Relaxed structures from a DFT study of a free-standing 0.86 nm diameter [110] nanowire of Al3Ti (I4/mmm); D022 structure, 20 atoms per repeat

They can include metastable forms, forms that only their symmetry keeps from distorting, and reference structures, such as a clean host or a free molecule. Many lattices were held, and may come from another functional.

A wire (15 Al and 5 Ti atoms), relaxed in PBEsol:
20
Lattice="5.4055 0 0 0 18.6 0 0 -9.3 16.1081" pbc="T F F"
Al 1.389 2.561 5.088
Al 4.016 2.561 5.088
Al 1.391 5.452 5.059
Al 4.014 5.452 5.059
Ti 0 4.045 6.887
Al 0 6.914 6.935
Al 2.703 4.015 7.026
Al 0 1.16 7.057
Ti 2.703 1.325 7.077
Ti 2.703 6.726 7.061
Al 1.393 2.559 9.059
Al 4.013 2.559 9.059
Al 1.364 5.293 9.057
Al 4.042 5.293 9.057
Al 1.327 7.98 9.113
Al 4.078 7.98 9.113
Al 0 3.812 10.955
Al 2.703 6.744 11.035
Ti 0 6.483 11.095
Ti 2.703 4.086 11.2

A wire (15 Al and 5 Ti atoms), relaxed in r2SCAN:
20
Lattice="5.4055 0 0 0 18.6 0 0 -9.3 16.1081" pbc="T F F"
Al 1.392 2.557 5.088
Al 4.013 2.557 5.088
Al 1.389 5.452 5.061
Al 4.017 5.452 5.061
Ti 0 4.031 6.9
Al 0 6.894 6.938
Al 2.703 4.015 7.017
Al 0 1.167 7.053
Ti 2.703 1.294 7.086
Ti 2.703 6.749 7.056
Al 1.396 2.568 9.051
Al 4.01 2.568 9.051
Al 1.364 5.3 9.053
Al 4.041 5.3 9.053
Al 1.318 7.986 9.119
Al 4.087 7.986 9.119
Al 0 3.804 10.928
Al 2.703 6.749 11.01
Ti 0 6.472 11.129
Ti 2.703 4.099 11.22

A wire (15 Al and 5 Ti atoms, net moment 2.3 μB), relaxed in r2SCAN:
20
Lattice="5.4055 0 0 0 18.6 0 0 -9.3 16.1081" pbc="T F F"
Al 1.382 2.558 5.091
Al 4.024 2.558 5.091
Al 1.392 5.435 5.053
Al 4.014 5.435 5.053
Ti 0 4.05 6.927
Al 0 1.143 7.042
Ti 2.703 1.28 7.047
Al 2.703 3.993 7.028
Al 0 6.883 7.013
Ti 2.703 6.708 7.099
Al 1.389 2.516 9.03
Al 4.017 2.516 9.03
Al 1.348 5.325 9.065
Al 4.058 5.325 9.065
Al 1.329 8.033 9.11
Al 4.077 8.033 9.11
Al 0 3.798 10.93
Al 2.703 6.793 11.041
Ti 2.703 4.064 11.146
Ti 0 6.552 11.109
